Simulation summary

compound, symmetry, system, theory, remark, result
MgPd4In3, I4/mmm, -, GGA-PBEsol, -, mean density of states in a window of roughly ±0.4 eV centred on EF 0.347 states/eV per atom
Mg2Pt3Al, Cmmm, "point defect Cu_Mg (site 3 of 3), 1 out of 12", BEEF-vdW, -, mean density of states in a window of roughly ±0.4 eV centred on EF 0.257 states/eV per atom
Zr2ZnAl, Amm2, "(010) surface, 8.4 Å film", BEEF-vdW, -, calculated electronic band gap 0.0 eV
HfWO5, P1, -, SCAN+rVV10, -, calculated electronic band gap 1.2 eV
trichromium silicide (Cr3Si), Pm-3n, "point defect Sn_Si, 1 out of 8", GGA-PBEsol, -, substitution energy 2.8 eV
ZnWN2, P63mc, "point defect Si_N (6-fold site), 25% Si doping", HSE, -, mean density of states in a window of roughly ±0.4 eV centred on EF 0.255 states/eV per atom
Ti4NbAl5, Cm, "point defect Nb_i (q = 0), periodic cell with 30 atoms", r²SCAN, doubtful: a label or description may not fit the structure that was computed, mean density of states in a window of roughly ±0.4 eV centred on EF 0.697 states/eV per atom
CaZnSi, P63/mmc, "point defect Li_Zn, 1 out of 8", r²SCAN, -, substitution energy 0.5 eV
Ba4Ir2O9, P-3m1, "point defect Cl_O (5-fold site), 1 out of 18", r²SCAN, -, mean density of states in a window of roughly ±0.4 eV centred on EF 0.287 states/eV per atom; spin polarization near the Fermi level -75.96 %; net spin magnetization integrated over the cell 7 Bohr magnetons; maximum spin magnetic moment on a single atom 0.917 Bohr magnetons
Ca4PBr5, C2/m, "Ge substituting for P, 1 in 4", BEEF-vdW, doubtful, calculated largest gap near EF 1.120 eV
B20 cobalt monosilicide, -, -, HSE, -, calculated largest gap near EF 0.215 eV; calculated energy gap between occupied and unoccupied states 0.000 eV
Na3CrH6, R-3, "point defect Zn_Cr, 1 out of 7", HSE, -, calculated largest gap near EF 1.920 eV; calculated energy gap between occupied and unoccupied states 1.109 eV; net spin magnetization integrated over the cell 19 Bohr magnetons; maximum spin magnetic moment on a single atom 2.350 Bohr magnetons
Cs3AlGa2Bi3H3, R3, -, HISS+SOC, doubtful: the gap is so narrow that the bands may be inverted, average electron effective mass 0.03 m0
Ta5C2N3, Cm, "point defect Nb_Ta (site 5 of 5), 1 out of 15", vdW-DF-cx, -, mean density of states in a window of roughly ±0.4 eV centred on EF 0.460 states/eV per atom
Hf2Zr2S5Te3, P1, "neutral Te vacancy (site 3 of 3), 24-atom cell", r²SCAN+rVV10+SOC, -, mean density of states in a window of roughly ±0.4 eV centred on EF 0.274 states/eV per atom
Au4Ag, I4/mmm, "neutral Au vacancy (next to 12 Au), 25-atom cell", OFR2, -, mean density of states in a window of roughly ±0.4 eV centred on EF 0.267 states/eV per atom
Sn3GeS4Se4, Pm, "sheet, 2 layers", HSE06+D3, -, energy of cleavage 0.2 J m⁻²
trinickel silicide (Ni3Si), Pm-3m, -, r²SCAN, -, mean density of states in a window of roughly ±0.2 eV centred on EF 0.546 states/eV per atom; mean Fermi velocity ⟨vF⟩ 1.582 10⁵ m/s
(110)-oriented Ta5Rh4Pt surface, P4/mmm, 4.0 Å thick film, PET-OMat-S (machine-learned potential), -, surface energy σ 2.4 J m⁻²
Y2HfGa2, P4/mbm, "(100) surface, 18.2 Å film", r²SCAN+SOC, doubtful: it includes the strain energy of another functional's geometry, surface energy σ 1.7 J m⁻²
LaYScAlO6, R3, -, GGA-PBEsol, -, bulk modulus B0 154 GPa
RbMgBi, P4/nmm, "(100) surface, 7.4 Å film", HSE, -, calculated minimum direct band gap 0.806 eV
Ru2CoAg, P3m1, "(11-20) surface, 4.0 Å film", r²SCAN, -, magnetization M 0.8 Bohr magnetons per atom
SrLaAuIn, F-43m, "Ca substituting for La, 1 in 8", PET-OMat-S (machine-learned potential), -, substitution energy 0.2 eV